First-principles data

Q: What does transition-state theory on HSE06-D3(BJ)//r²SCAN+rVV10 give for the reaction Cl* + H* → HCl(g) (recombinative desorption) at neighbouring atoms of two dimers in one row (Si-Cl and Si-H) on otherwise H-covered Si(001)-2×1 at ε∥ = +1.5% (in-plane supercell area 2.44 nm²) (remark: r2SCAN+rVV10 missed its lab check on barriers; a lower path may exist; the products lie above the transition state)?
A: The log10 of the rate coefficient for crossing the barrier, in s⁻¹, at 400 °C is -7.8, the log10 of the rate coefficient for crossing the barrier, in s⁻¹, at 600 °C is -2.8, the log10 of the rate coefficient for crossing the barrier, in s⁻¹, at 800 °C is 0.3 and the log10 of the rate coefficient for crossing the barrier, in s⁻¹, at 1000 °C is 2.5.

Task: estimate the transition-state theory on ωB97M-V//r²SCAN+rVV10 with a CCSD(T) cluster correction result for the reaction O-H* + (O)2InMe* → (O)3In* + CH4 (later ligand exchange; following O-H* + InMe3 → O-InMe2* + CH4 and then O-H* + O-InMe2* → (O)2InMe* + CH4; the grafted In is bonded to two O of the surface) on amorphous SiO2 with 4.1 OH/nm² (in-plane supercell area 1.45 nm²) (remark: r2SCAN+rVV10 missed its lab check on barriers; may be largely strain; one patch of a glass that a learned potential made).
Answer: log10 of the rate coefficient in s⁻¹ for crossing the barrier from the path's starting point at 100 °C -7.2, log10 of the rate coefficient in s⁻¹ for crossing the barrier from the path's starting point at 200 °C -3.1, log10 of the rate coefficient in s⁻¹ for crossing the barrier from the path's starting point at 300 °C -0.4 and log10 of the rate coefficient in s⁻¹ for crossing the barrier from the path's starting point at 400 °C 1.5

Task: estimate the transition-state theory on rev-vdW-DF2//r²SCAN+rVV10 result for the reaction BH2* → BH* + H* (decomposition of an adsorbed fragment; the group's H moves to a surface Ge atom that is three or more bonds from its site, and its B atom bonds to a surface Ge atom that is bonded to its site) at the two atoms of one dimer (Ge-BH2 and Ge-H) on otherwise clean Si(001)-(2×1) with all first-layer atoms being Ge (in-plane supercell area 2.36 nm²) (remark: r2SCAN+rVV10 missed its lab check on barriers; the surface rearranged as it relaxed).
Answer: log10 of the rate coefficient for crossing the barrier, in s⁻¹, at 400 °C 1.6, log10 of the rate coefficient for crossing the barrier, in s⁻¹, at 600 °C 4.2, log10 of the rate coefficient for crossing the barrier, in s⁻¹, at 800 °C 5.9 and log10 of the rate coefficient for crossing the barrier, in s⁻¹, at 1000 °C 7.0